DFT results

hydroxylated α-Al2O3(0001), with 15.3 bridging OH per nm², band of the O-H stretch of hydrogen-bonded OH bonded to two Al (2 modes per cell) at the reacting site before the step O-H* + Hf(MeCp)2Me(OMe) → O-Hf(MeCp)2(OMe)* + CH4, 1.4 nm² cell by r²SCAN+rVV10 (remark: such values missed their lab check in r2SCAN+rVV10; rough for a hydrogen-bonded group) => anharmonicity-corrected wavenumber (Morse model) 3374 cm^-1
amorphous SiO$_{2}$ with 4.1 OH/nm², band of the O-H stretch of hydrogen-bonded OH bonded to Si (one mode per cell) at the reacting site before the step O-H* + O-MoCl4* → (O)2MoCl3* + HCl (earlier: MoCl5 binds at O-H and loses Cl as HCl), 1.5 nm² surface cell by r²SCAN+rVV10 (remark: such values missed their lab check in r2SCAN+rVV10; one small patch, and a learned potential made the glass; rough for a hydrogen-bonded group) => anharmonicity-corrected wavenumber (Morse model) 3485 cm^-1